Simulation summary

compound	system	method	remark	result
reactant complex of the gas-phase abstraction Al(CH3CH(CH3)O)(CH3)2 + NH2 → Al(CH3CH(CH3)O)(CH2)(CH3) + NH3	doublet state	ωB97X-D3(BJ)	-	ΔS(298 K, 1 bar) relative to separated reactants -140.2 J/(mol K); internuclear distance R(Al–N) of the additional bond between the two reactant fragments 1.79 Å; Mayer bond order of the extra aluminum–nitrogen bond connecting the two reactant fragments 1.16; net charge of the first reactant fragment from Hirshfeld population analysis 0.21 e; sum of atomic spin populations over the first reactant 0.95
product-side complex in the gas-phase protolytic ligand exchange RuHCl(CO)$_3$ + H$_2$ → RuH$_2$(CO)$_3$ + HCl	in the singlet electronic state	ωB97X-D3(BJ)	-	ΔS(298 K, 1 bar) relative to separated reactants -106.4 J/(mol K); net charge of the first reactant fragment from Hirshfeld population analysis -0.03 e
intermediate in the gas-phase ligand-exchange reaction Ti(CH$_3$)Cl$_3$ + AlI$_3$ → Ti(CH$_3$)Cl$_2$I + AlClI$_2$	in the singlet state, with the new bonds and those yet to be cleaved	ωB97X-D3(BJ)	-	ΔS(298 K, 1 bar) relative to separated reactants -171.3 J/(mol K); net charge of the first reactant fragment from Hirshfeld population analysis 0.01 e
the reactant complex of the gas-phase protolysis Ru(Me-amd)2(CO)2 + HCOOH → Ru(Me-amd)(HCOO)(CO)2 + HMe-amd	singlet; HMe-amd: N,N'-dimethylacetamidine, Me-amd: N,N'-dimethylacetamidinate	ωB97X-D3(BJ)	-	ΔS(298 K, 1 bar) relative to separated reactants -170.2 J/(mol K); net charge of the first reactant fragment from Hirshfeld population analysis 0.12 e
product-side complex in the gas-phase protolytic ligand exchange HfH$_3$(CH$_3$O) + H$_2$ → HfH$_4$ + CH$_3$OH	in the singlet electronic state	ωB97X-D3(BJ)	-	ΔS(298 K, 1 bar) relative to separated reactants -97.7 J/(mol K); net charge of the first reactant fragment from Hirshfeld population analysis 0.00 e
initial complex formed between Ta(CH$_3$O)$_2$(CH$_3$)Cl$_2$ and CH$_3$OH in the gas phase before protolytic cleavage to Ta(CH$_3$O)$_3$Cl$_2$ and CH$_4$	in the singlet electronic state	ωB97X-D3(BJ)	-	ΔS(298 K, 1 bar) relative to separated reactants -159.6 J/(mol K); net charge of the first reactant fragment from Hirshfeld population analysis -0.20 e
product complex of the gas-phase oxygen transfer IrCl(CO)2 + N2O → IrOCl(CO)2 + N2	in the singlet electronic state	ωB97X-D3(BJ)	-	ΔS(298 K, 1 bar) relative to separated reactants -94.9 J/(mol K); length of the shorter additional bond between the reactants (C-O) 3.32 Å; Mayer BO (C-O, shorter additional reactant–reactant bond) 0.16; carbon–oxygen interatomic distance (longer additional reactant–reactant bond) 3.33 Å; C–O Mayer bond order (longer extra bond linking the reactants) 0.17; net charge of the first reactant fragment from Hirshfeld population analysis 0.28 e
exit-channel complex of the gas-phase silylation Sc(N(CH$_3$)$_2$)3 + Si$_2$H$_6$ ⟶ Sc(N(CH$_3$)$_2$)2(SiH$_3$) + SiH$_3$N(CH$_3$)$_2$	in the singlet electronic state	ωB97X-D3(BJ)	-	ΔS(298 K, 1 bar) relative to separated reactants -169.9 J/(mol K); net charge of the first reactant fragment from Hirshfeld population analysis 0.17 e
product complex for the gas-phase ligand-exchange reaction AlF$_3$ + Ga(CH$_3$)$_3$ → Al(CH$_3$)F$_2$ + Ga(CH$_3$)$_2$F	in the singlet electronic state	ωB97X-D3(BJ)	-	ΔS(298 K, 1 bar) relative to separated reactants -161.3 J/(mol K); internuclear distance R(F–Ga) of the additional bond between the two reactant fragments 2.01 Å; Mayer bond order of the extra fluorine–gallium bond connecting the two reactant fragments 0.39; net charge of the first reactant fragment from Hirshfeld population analysis -0.18 e
the reactant complex of the gas-phase oxidative addition Rh(EtCp) + CH3CH2I → Rh(C2H5)(EtCp)I	triplet	ωB97X-D3(BJ)	-	ΔS(298 K, 1 bar) relative to separated reactants -175.9 J/(mol K); net charge of the first reactant fragment from Hirshfeld population analysis -0.16 e; sum of atomic spin populations over the first reactant 1.88
product complex for the gas-phase ligand-exchange reaction HfF$_4$ + Ga(CH$_3$)$_3$ → Hf(CH$_3$)F$_3$ + Ga(CH$_3$)$_2$F	in the singlet electronic state	ωB97X-D3(BJ)	-	ΔS(298 K, 1 bar) relative to separated reactants -154.5 J/(mol K); internuclear distance R(F–Ga) of the additional bond between the two reactant fragments 1.98 Å; Mayer bond order of the extra fluorine–gallium bond connecting the two reactant fragments 0.40; net charge of the first reactant fragment from Hirshfeld population analysis -0.16 e
initial complex formed between Nb(NH$_2$)$_3$F$_2$ and NH$_3$ in the gas phase before protolytic cleavage to Nb(NH$_2$)$_4$F and HF	in the singlet electronic state	ωB97X-D3(BJ)	-	ΔS(298 K, 1 bar) relative to separated reactants -135.8 J/(mol K); net charge of the first reactant fragment from Hirshfeld population analysis -0.22 e
product complex of the gas-phase protolysis NiCp(NO) + HCOOH → Ni(HCOO)(NO) + CpH	in the singlet electronic state	ωB97X-D3(BJ)	spin-contaminated	ΔS(298 K, 1 bar) relative to separated reactants -132.2 J/(mol K); net charge of the first reactant fragment from Hirshfeld population analysis 0.27 e; magnitude of the fragment spin population of reactant 1 0.08
product complex for the gas-phase ligand-exchange reaction TiF$_4$ + In(CH$_3$)$_3$ → Ti(CH$_3$)F$_3$ + In(CH$_3$)$_2$F	in the singlet electronic state	ωB97X-D3(BJ)	-	ΔS(298 K, 1 bar) relative to separated reactants -156.3 J/(mol K); internuclear distance R(F–In) of the additional bond between the two reactant fragments 2.21 Å; Mayer bond order of the extra fluorine–indium bond connecting the two reactant fragments 0.25; net charge of the first reactant fragment from Hirshfeld population analysis -0.36 e
an intermediate of the gas-phase insertion TiCl4 + SiHCl → Ti(SiHCl2)Cl3	singlet, with both the old and the new bonds, off the path	ωB97X-D3(BJ)	-	ΔS(298 K, 1 bar) relative to separated reactants -166.5 J/(mol K); internuclear distance R(Ti–H) of the additional bond between the two reactant fragments 1.93 Å; Mayer bond order of the extra titanium–hydrogen bond connecting the two reactant fragments 0.33; internuclear distance R(Ti–Cl) of the additional bond between the two reactant fragments 2.54 Å; Mayer bond order of the extra titanium–chlorine bond connecting the two reactant fragments 0.47; net charge of the first reactant fragment from Hirshfeld population analysis -0.10 e
reactant complex of the gas-phase oxidative addition Cu(hfac) + NH3 → CuH(hfac)(NH2)	singlet; hfac: hexafluoroacetylacetonate	ωB97X-D3(BJ)	-	ΔS(298 K, 1 bar) relative to separated reactants -130.3 J/(mol K); net charge of the first reactant fragment from Hirshfeld population analysis -0.22 e
product complex for the gas-phase ligand-exchange reaction Hf(CH$_3$)I$_3$ + Al(CH$_3$)$_3$ → Hf(CH$_3$)$_2$I$_2$ + Al(CH$_3$)$_2$I	in the singlet electronic state	ωB97X-D3(BJ)	-	ΔS(298 K, 1 bar) relative to separated reactants -194.3 J/(mol K); internuclear distance R(Hf–Al) of the additional bond between the two reactant fragments 2.81 Å; Mayer bond order of the extra hafnium–aluminum bond connecting the two reactant fragments 0.18; internuclear distance R(Hf–C) of the additional bond between the two reactant fragments 2.61 Å; Mayer bond order of the extra hafnium–carbon bond connecting the two reactant fragments 0.36; net charge of the first reactant fragment from Hirshfeld population analysis -0.07 e
reactant complex of the gas-phase abstraction Rh(EtCp)(chd) + F → Rh(cyclo[CH2CHCHCHCHCH])(EtCp) + HF	doublet; chd: 1,3-cyclohexadiene	ωB97X-D3(BJ)	-	ΔS(298 K, 1 bar) relative to separated reactants -111.6 J/(mol K); internuclear distance R(Rh–F) of the additional bond between the two reactant fragments 1.97 Å; Mayer bond order of the extra rhodium–fluorine bond connecting the two reactant fragments 0.55; net charge of the first reactant fragment from Hirshfeld population analysis 0.36 e; sum of atomic spin populations over the first reactant 0.94
initial complex formed between WO$_2$(CH$_3$O)Cl and CH$_3$OH in the gas phase before protolytic cleavage to WO$_2$(CH$_3$O)$_2$ and HCl	in the singlet electronic state	ωB97X-D3(BJ)	-	ΔS(298 K, 1 bar) relative to separated reactants -174.7 J/(mol K); net charge of the first reactant fragment from Hirshfeld population analysis -0.24 e
gas-phase MoI$_4$···BCl$_3$ adduct formed prior to ligand exchange to MoClI$_3$ and BCl$_2$I	triplet spin state	ωB97X-D3(BJ)	-	ΔS(298 K, 1 bar) relative to separated reactants -132.6 J/(mol K); net charge of the first reactant fragment from Hirshfeld population analysis 0.02 e; sum of atomic spin populations over the first reactant 2.00
encounter complex of NiCl$_2$ and SiHCl$_3$ en route to the oxidative-addition product NiH(SiCl$_3$)Cl$_2$ in the gas phase	triplet spin state	ωB97X-D3(BJ)	-	ΔS(298 K, 1 bar) relative to separated reactants -126.2 J/(mol K); internuclear distance R(Ni–Cl) of the additional bond between the two reactant fragments 2.42 Å; Mayer bond order of the extra nickel–chlorine bond connecting the two reactant fragments 0.38; net charge of the first reactant fragment from Hirshfeld population analysis -0.18 e; sum of atomic spin populations over the first reactant 1.94
reactant complex of the gas-phase ligand exchange Ta((CH3)3CN)(N(CH3)2)3 + Al(CH3)2Cl → Ta((CH3)3CN)(N(CH3)2)2Cl + Al(N(CH3)2)(CH3)2	in the singlet electronic state	ωB97X-D3(BJ)	-	ΔS(298 K, 1 bar) relative to separated reactants -211.5 J/(mol K); internuclear distance R(N–Al) of the additional bond between the two reactant fragments 1.91 Å; Mayer bond order of the extra nitrogen–aluminum bond connecting the two reactant fragments 0.72; net charge of the first reactant fragment from Hirshfeld population analysis 0.22 e
Al(CH$_3$)$_2$Cl·(CH$_3$)$_3$CNH$_2$ adduct preceding gas-phase protolysis to Al((CH$_3$)$_3$CNH)(CH$_3$)Cl and CH$_4$	in the singlet electronic state	ωB97X-D3(BJ)	-	ΔS(298 K, 1 bar) relative to separated reactants -184.1 J/(mol K); net charge of the first reactant fragment from Hirshfeld population analysis -0.35 e
product complex of the gas-phase protonolysis Ti(CH$_3$CH(CH$_3$)O)4 + CH$_3$OH → Ti(CH$_3$CH(CH$_3$)O)3(CH$_3$O) + CH$_3$CH(CH$_3$)OH	in the singlet electronic state	ωB97X-D3(BJ)	-	ΔS(298 K, 1 bar) relative to separated reactants -167.3 J/(mol K); net charge of the first reactant fragment from Hirshfeld population analysis 0.04 e
initial complex formed between In(NH$_2$)$_2$F and NH$_3$ in the gas phase before protolytic cleavage to In(NH$_2$)$_3$ and HF	in the singlet electronic state	ωB97X-D3(BJ)	-	ΔS(298 K, 1 bar) relative to separated reactants -133.6 J/(mol K); net charge of the first reactant fragment from Hirshfeld population analysis -0.26 e
product complex for the gas-phase ligand-exchange reaction ReCl$_5$ + Zn(C$_2$H$_5$)$_2$ → Re(C$_2$H$_5$)Cl$_4$ + Zn(C$_2$H$_5$)Cl	triplet spin state	ωB97X-D3(BJ)	-	ΔS(298 K, 1 bar) relative to separated reactants -189.4 J/(mol K); internuclear distance R(Re–C) of the additional bond between the two reactant fragments 2.40 Å; Mayer bond order of the extra rhenium–carbon bond connecting the two reactant fragments 0.28; internuclear distance R(Re–H) of the additional bond between the two reactant fragments 1.93 Å; Mayer bond order of the extra rhenium–hydrogen bond connecting the two reactant fragments 0.26; length of the shorter additional bond between the reactants (Cl-Zn) 2.43 Å
gas-phase HfI$_4$···SiH(CH$_3$)$_3$ adduct formed prior to ligand exchange to HfHI$_3$ and SiI(CH$_3$)$_3$	in the singlet electronic state	ωB97X-D3(BJ)	-	ΔS(298 K, 1 bar) relative to separated reactants -150.6 J/(mol K); net charge of the first reactant fragment from Hirshfeld population analysis -0.09 e
product complex of MoF$_5$ + Al(N(CH$_3$)$_2$)3 = Mo(N(CH$_3$)$_2$)F$_4$ + Al(N(CH$_3$)$_2$)2F (gas-phase ligand exchange)	doublet state	ωB97X-D3(BJ)	-	ΔS(298 K, 1 bar) relative to separated reactants -200.4 J/(mol K); internuclear distance R(Mo–N) of the additional bond between the two reactant fragments 2.14 Å; Mayer bond order of the extra molybdenum–nitrogen bond connecting the two reactant fragments 0.64; internuclear distance R(F–Al) of the additional bond between the two reactant fragments 1.77 Å; Mayer bond order of the extra fluorine–aluminum bond connecting the two reactant fragments 0.67; net charge of the first reactant fragment from Hirshfeld population analysis -0.37 e
gas-phase RuCl₄ + Al(C₂H₅)₃ ligand-exchange product complex before dissociation into Ru(C₂H₅)Cl₃ and Al(C₂H₅)₂Cl	singlet state	ωB97X-D3(BJ)	a ground state's spin is unsure	ΔS(298 K, 1 bar) relative to separated reactants -202.8 J/(mol K)
the reactant complex of the gas-phase oxidative addition Pt(CH3)2(CO) + SiH2Cl2 → PtH(SiHCl2)(CH3)2(CO)	singlet	ωB97X-D3(BJ)	-	ΔS(298 K, 1 bar) relative to separated reactants -169.2 J/(mol K); internuclear distance R(Pt–Cl) of the additional bond between the two reactant fragments 2.54 Å; Mayer bond order of the extra platinum–chlorine bond connecting the two reactant fragments 0.24; net charge of the first reactant fragment from Hirshfeld population analysis -0.06 e
the product complex of the gas-phase ligand exchange Al(CH3)2Cl + SiH2I2 → Al(CH3)ClI + SiH2ICH3	singlet	ωB97X-D3(BJ)	-	ΔS(298 K, 1 bar) relative to separated reactants -172.5 J/(mol K); internuclear distance R(Al–I) of the additional bond between the two reactant fragments 2.76 Å; Mayer bond order of the extra aluminum–iodine bond connecting the two reactant fragments 0.46; net charge of the first reactant fragment from Hirshfeld population analysis -0.10 e
reactant adduct in the vapor-phase ligand-exchange step WH(O)₂Cl + BH₃ → WH₂(O)₂ + BH₂Cl	singlet state	ωB97X-D3(BJ)	-	ΔS(298 K, 1 bar) relative to separated reactants -154.9 J/(mol K); internuclear distance R(W–B) of the additional bond between the two reactant fragments 2.21 Å; Mayer bond order of the extra tungsten–boron bond connecting the two reactant fragments 0.53; internuclear distance R(W–H) of the additional bond between the two reactant fragments 2.14 Å; Mayer bond order of the extra tungsten–hydrogen bond connecting the two reactant fragments 0.18; internuclear distance R(H–B) of the additional bond between the two reactant fragments 1.29 Å